Calculated properties

Fe3Ni5Zn2 (P4/mmm, no. 123), -0.75% biaxial strain in the (001) plane; PBE; strain normal to the (001) plane: 0.903 %
Ag2PbP2O7 (P-1, no. 2), -2% uniaxial strain along [100]; PBEsol; electron effective mass: 1.33 m_e
PdTe2 (P-3m1, no. 164), -1% biaxial strain in the (0001) plane; PBE (remark: without LO-TO splitting); highest zone-center phonon: 177 cm-1
Mg5Zn2O7 (C2/m, no. 12), +4.5% uniaxial strain along [010]; AM05; calculated band gap: 3.00 eV